Q: What does hybrid DFT (HSE06) give for gallium substituting for beryllium (Ga_{Be}) in wurtzite BeO (P6₃mc) (remark: the host's gap may be too narrow; this method missed its lab check)?
A: The transition level above valence band (+1/-1) is 7.00 eV, the transition level below conduction band (+1/-1) is 2.56 eV, the transition level above valence band (-1/-3) is 8.69 eV and the transition level below conduction band (-1/-3) is 0.87 eV.

Task: estimate the DFT (r2SCAN) result for an O atom (bonded to 1 In and 3 Zn; 2.90 Å from the defect) at an O vacancy holding one H (charge -1; as H on metal; the missing O was bonded to 1 In and 3 Zn; nearest metals In at 1.4 Å, Zn at 2.2 Å, Zn at 2.4 Å, Zn at 3.0 Å and In at 3.2 Å) in amorphous InGaZnO4 (remark: such values missed their lab check; a learned potential made the glass; metals trap two of the electrons, and in HSE06 such forms are almost never as stable as charge +1; includes a lasting rearrangement of the glass).
Answer: quadrupole coupling C_Q of ¹⁷O 1.02 MHz and field-gradient asymmetry η 0.57

Q: What does transition-state theory on PBE0-D3(BJ) give for the gas-phase reaction BiH2(NEt2) → BiH2(NHEt) + C2H4 (remark: not checked against measurements)?
A: The log10 of the high-pressure rate constant in s⁻¹ (200 °C) is -12.3, the log10 of the high-pressure rate constant in s⁻¹ (300 °C) is -7.8 and the log10 of the high-pressure rate constant in s⁻¹ (400 °C) is -4.6.

Q: What does DFT (r2SCAN) give for wurtzite-type Zn₀.₆₇Mg₀.₃₃O containing La at 12.5% of cation sites and charge-balancing cation vacancies at 6.25% of cation sites (stress-free, one quasi-random Zn23Mg16La6O48 cell) (remark: the same calculation in r2SCAN+rVV10 missed its lab check)?
A: The optical permittivity perpendicular to c is 3.68 and the optical permittivity along c is 3.71.

Task: estimate the r2SCAN+rVV10 result for the reaction B2H6(g) → BH3* + BH3(g) (dissociative adsorption; one BH3 stays on the C atom) at the two atoms of one dimer (bare Si and bare C) on Si(001)-(2×1) with all other surface sites capped by H (2.36 nm² cell) (remark: other bonds change too).
Answer: zero-point correction to the reaction energy (from the separated reactants to the separated products) -0.17 eV

Q: What does PBEsol (partly with r2SCAN force constants) + T-matrix and Boltzmann transport give for strontium substituting for aluminum (Sr_{Al}) in 2H-AlN (charge -1, no free-carrier scattering, 1e20 defects/cm³, averaged over directions) (remark: the same calculation in r2SCAN missed its lab check on dopants that give free carriers)?
A: The lattice thermal conductivity at 300 K (with only the defect's mass change) is 152 W/(m K).

Task: estimate the PBEsol on r2SCAN+rVV10 geometries result for a free-standing (100) film of 10 cation layers cut from tetragonal (P42/nmc) HfO2 (indexed on a 3.6 × 3.6 × 5.2 Å cell, bare) (remark: not checked against measurements).
Answer: energy of the crystal that it was cut from relative to the bulk monoclinic (P21/c) phase 134.8 meV per cation

Q: What does RPBE on rescaled r2SCAN geometries give for an interstitial chlorine atom (Clᵢ) in OsAl (Pm3̄m) (most stable site, Cl next to 2 Al and 4 Os, Cl taken from HCl with release of H2) (remark: not checked against measurements)?
A: The solution energy (without zero-point energy) is 7.09 eV and the solution energy (with zero-point energy from r2SCAN) is 7.11 eV.

Task: estimate the hybrid DFT (HSE06) result for ScRuSi (P-62m) (r2SCAN structure).
Answer: product ρλ of resistivity and mean free path (constant mean free path, along a) 432 ×10⁻¹⁶ Ω m², product ρλ of resistivity and mean free path (constant mean free path, along c) 13.7 ×10⁻¹⁶ Ω m² and product ρλ of resistivity and mean free path (constant mean free path, from the conductivity's mean over directions) 38.6 ×10⁻¹⁶ Ω m²

Task: estimate the r2SCAN ΔSCF on r2SCAN+rVV10 geometries result for a Si atom (bonded to H and 3 N) of intact adsorbed SiH(NMe2)3 on bare RuAl (110) substrate (coverage 1.00 per nm²) (remark: not checked against measurements; at best metastable, as a reacted form is lower).
Answer: initial-state part of the Si 2p3/2 shift (relative to Si bonded to H and 3 N in gaseous SiH(NMe2)3, after adding the adsorbate-free surface's work function) 2.48 eV

Q: What does r2SCAN+rVV10 give for the reaction Ni(acac)2* → Ni vacancy + Ni(acac)2(g) at a top Ni atom (originally bonded to 5 Cl) on NiCl2(10-14) (1.44 nm² cell) (remark: not checked against measurements; another spin state is close in energy)?
A: The desorption energy of the etch product is 2.35 eV.

Q: What does r2SCAN-D4//ωB97X-D3(BJ) give for gaseous Mo(O)H2⁻ (doublet, anion of: dihydridooxomolybdenum) (remark: a ground state's spin is unsure)?
A: The electronic energy of the quartet relative to the doublet is -0.15 eV.

Q: What does DFT (r2SCAN) give for an O atom (bonded to 1 In and 2 Ga; 2.23 Å from the defect) at an O vacancy holding two H (charge +2; as one H on metal and a hydroxyl; the missing O was bonded to 4 In; nearest metals In at 2.0 Å, In at 2.2 Å, In at 2.3 Å, In at 2.5 Å and Ga at 3.5 Å) in a-InGaZnO (In:Ga:Zn = 3:1:2) (remark: such values missed their lab check; a learned potential made the glass; includes a lasting rearrangement of the glass)?
A: The quadrupole coupling C_Q of ¹⁷O is 3.76 MHz and the field-gradient asymmetry η is 0.26.

Task: estimate the DFT (r2SCAN) result for diffusion of interstitial phosphorus in NiSi (Pnma) (at rest P takes a site of Ni and pushes that atom out, at the highest saddle for diffusion along [010], P next to 4 Si and 6 Ni).
Answer: Bader charge of P -1.36 e and Bader volume of P 13.9 Å³

Q: What does ωB97M(2)//PBE0-D3(BJ) give for the gas-phase reaction CH3CHNH → CH3CN + H2 (remark: the same calculation in ωB97M-V missed its lab check on main-group barriers)?
A: The activation enthalpy at 298 K (one step) is 390.1 kJ/mol.

Task: estimate the rev-vdW-DF2 result for atomic Cu adsorbed on Al-terminated θ-CuAl2(001) precovered with 6.8 CH3 per nm² (1.46 nm² cell) (remark: the surface itself rearranges; the layer rearranges into a higher form than its reference, and a lower one may exist; an adsorbed atom has sunk below the surface).
Answer: net Bader charge on the adsorbate -1.61 e, work function change on adsorption -0.03 eV and highest harmonic wavenumber of the adsorbate 205 cm-1

Task: estimate the DFT (r2SCAN) result for an O atom (bonded to 3 In and 1 Zn; 3.91 Å from the defect) at interstitial H (charge -1; as H on metal; nearest metals In at 1.8 Å, Ga at 2.2 Å, Ga at 2.7 Å, Zn at 3.1 Å and In at 3.1 Å) in a-InGaZnO (In:Ga:Zn = 1:2:1) (remark: not checked against measurements; a learned potential made the glass; usually not the lowest form at this charge; without the cell's charged background, about 0.2 eV higher per unit of positive charge; with the core hole its sign may differ).
Answer: initial-state O 1s binding-energy shift (relative to its element's mean in the defect-free film) 0.21 eV and initial-state O 1s binding-energy shift (relative to the same atom without the defect) -0.05 eV

Task: estimate the B3LYP-D4/C-PCM result for the second transition state in the aqueous cleavage of the Si-N bond of SiF3-N(SiH3)2 (a cluster model of silicon nitride) by water (helped by F⁻) (3 further explicit waters, etchant at 1 mol/L, associative path; at this point: Si-O forms).
Answer: Si-N distance (bond to the leaving group) 1.746 Å, magnitude of the imaginary frequency 81 cm-1, Si-O distance (forming bond) 2.828 Å and angle between the forming bond and the bond to the leaving group 178 degrees

Task: estimate the PBE0-D3(BJ)/SMD//B3LYP-D4 with no outer waters result for the aqueous half-reaction [Co(OH)3(H2O)3] + H⁺ + e⁻ ⇌ [Co(OH)2(H2O)4] (remark: the same calculation in ωB97M-V/SMD missed its lab check; the method's mean absolute error on like measurements is 0.38 V).
Answer: standard reduction potential vs SHE 1.67 V

Q: What does r2SCAN + T-matrix and Boltzmann transport give for Ge on Al's site in α-Al2O3 (R-3c) (charge +1, no free-carrier scattering, averaged over directions) (remark: this method missed its lab check on dopants that give free carriers; the defect's scattering is probably a little low)?
A: The lattice thermal conductivity at 300 K (1e17 defects/cm³) is 39.5 W/(m K), the lattice thermal conductivity at 300 K (1e18 defects/cm³) is 39.5 W/(m K), the lattice thermal conductivity at 300 K (1e19 defects/cm³) is 38.8 W/(m K), the lattice thermal conductivity at 300 K (1e20 defects/cm³) is 34.3 W/(m K) and the lattice thermal conductivity at 300 K (1e21 defects/cm³) is 21.6 W/(m K).

Q: What does LDA on r2SCAN+rVV10 geometries give for a free-standing (101) film of 4 cation layers cut from anatase (I41/amd) TiO2 (bare) (remark: not checked against measurements; these methods wrongly put other TiO2 phases below rutile)?
A: The energy relative to the bulk rutile (P42/mnm) phase is 200.2 meV per cation and the energy of the crystal that it was cut from relative to the bulk rutile (P42/mnm) phase is -35.8 meV per cation.

Task: estimate the r2SCAN+rVV10 on rev-vdW-DF2 geometries result for an ordered monolayer of the thiol C8H18S (R-SH → RS* + ½ H2, R = octyl) on bare Ag(111) (3.97 molecules per nm², 2 per cell) (remark: not checked against measurements).
Answer: work function of the uncoated surface 4.55 eV

Task: estimate the DFT (r2SCAN) result for platinum diffusion via vacancies in TiSi₂ (Fddd) (on Si's site, paired with a vacancy of Si, axes a < b < c).
Answer: Bader charge of Pt (at the transition state) -1.58 e, magnetic moment of Pt (at the transition state) 0.0 μB, relaxation volume (at the transition state) 6.4 Å³, shortest Pt-Si distance (at the transition state) 2.52 Å and shortest Pt-Ti distance (at the transition state) 2.58 Å

Q: What does RPBE//rev-vdW-DF2 give for Cl loss from cyclo[CH(SiCl)CHCHCHCH]* to the surface, giving cyclo[CH(Si)CHCHCHCH]* + Cl*, on Co/Si-terminated CoSi(100) (remark: not checked against measurements)?
A: The reaction energy (each species adsorbed separately) is 0.29 eV.

Task: estimate the HISS result for self-localized holes in the peroxide configuration (q = +2) in an amorphous In-Ga-O network with 1 In to every 5 Ga (on atoms within a few Å of an O site at the top of the valence band, originally bonded to Ga at 1.82 Å, Ga at 2.07 Å, In at 2.08 Å, Fermi level at the conduction band minimum, against the perfect film) (remark: a learned potential made the glass; not checked against measurements, and a related check on crystals missed; one site in one model).
Answer: formation energy (charge +2) 5.59 eV

Task: estimate the hybrid DFT (HSE06) result for tetragonal ZrO₂:Lu,Ta (P42/nmc, 12.5% Lu and 12.5% Ta relative to all cations) (stress-free, one quasi-random Zr24Lu4Ta4O64 cell) (remark: the same calculation in r2SCAN+rVV10 missed its lab check).
Answer: mean static permittivity (at fixed strain) 38.4, lowest principal static permittivity (at fixed strain) 22.4, middle principal static permittivity (at fixed strain) 44.9 and highest principal static permittivity (at fixed strain) 47.8

Task: estimate the r2SCAN+rVV10 result for the reaction Si-C + H2 → Si-H + H-C of one molecule with one Si-C bond in organosilicate glass (SiCOH) with 25% of its bridges as Si-CH₂-Si (Si₃₂C₁₆O₄₈H₃₂ model) (at one 1.87 Å bond picked for a low product, with the attacked Si bonded to 2 O and 2 C, and the leaving C to 2 H and 2 Si at angles of 107°, 111° and 116° to the bond, with the molecule beside it, before it reacts) (remark: the glass is a bond-switching model).
Answer: Bader charge of the attacked Si 3.03 e, Bader charge of the leaving C -1.42 e, Bader charge of the molecule's attacking H 0.01 e and Bader charge of the transferred H -0.01 e

Q: What does harmonic transition-state theory on RPBE//rev-vdW-DF2 give for the surface reaction CHCHC_ads → CCHC_ads + H_ads on single-crystal Rh(111)?
A: The log10 of the forward rate constant in s⁻¹ (200 °C) is 5.8, the log10 of the forward rate constant in s⁻¹ (300 °C) is 7.1, the log10 of the forward rate constant in s⁻¹ (400 °C) is 8.0 and the log10 of the backward rate constant in s⁻¹ (300 °C, per site at unit coverages) is 8.6.

Q: What does DFT (r2SCAN) give for NbNiAs2 (Pnma) (r2SCAN structure, axes b < a < c)?
A: The product ρλ of resistivity and mean free path (constant mean free path, along a) is 23.5 ×10⁻¹⁶ Ω m², the product ρλ of resistivity and mean free path (constant mean free path, along b) is 21.6 ×10⁻¹⁶ Ω m², the product ρλ of resistivity and mean free path (constant mean free path, along c) is 30.2 ×10⁻¹⁶ Ω m² and the product ρλ of resistivity and mean free path (constant mean free path, from the conductivity's mean over directions) is 24.6 ×10⁻¹⁶ Ω m².

Q: What does DFT (r2SCAN) give for polar orthorhombic (Pca21) HfO2 with La on 6.25% of the cation sites, Sc on 6.25% of the cation sites and compensating vacancies on 3.12% of the O sites (stress-free, one quasi-random Hf28La2Sc2O62 cell, uniform polarization reversal through the tetragonal structure) (remark: not checked against measurements; the tetragonal structure is no minimum here, so the path may pass by others)?
A: The switching barrier is 74.5 meV per formula unit, the energy of the reversed state relative to the start, with the dopants left in place is 42.3 meV per formula unit and the spontaneous polarization (half the charge switched along c) is 43.4 μC/cm².

Task: estimate the r2SCAN with HSE06 band edges result for a substitutional erbium dopant (Er_{Si}) in diamond cubic Si (remark: this method missed its lab check).
Answer: highest stable charge 1 e and lowest stable charge -1 e

Task: estimate the DFT (r2SCAN) result for oxygen vacancy with incorporated fluorine near the interface between amorphous Al₂O₃ and the amorphous In₃GaZn₂O₈ beneath it (1.3 Å into the amorphous Al2O3 from interface 1) (remark: one site in one model; a nearby site is lower; a lower state of another sort isn't counted; a lower structure may be missing; not checked against measurements).
Answer: binding energy (positive if bound) relative to interstitial F 4.8 Å into the amorphous Al2O3 (Fermi level at the VBM of amorphous In3GaZn2O8) 2.22 eV, binding energy (positive if bound) relative to interstitial F 4.8 Å into the amorphous Al2O3 (Fermi level at mid-gap of amorphous In3GaZn2O8) 2.22 eV and binding energy (positive if bound) relative to interstitial F 4.8 Å into the amorphous Al2O3 (Fermi level at the CBM of amorphous In3GaZn2O8) 2.22 eV